We ran vdW-DF-cx on V₃MoCu₄Al₄ in No. 107 (remark: doubtful: it includes the strain energy of another functional's geometry) and found that its excess enthalpy over a mechanical mixture of P4/nmm VCuAl and P4/nmm MoCuAl is -5.687 meV per atom.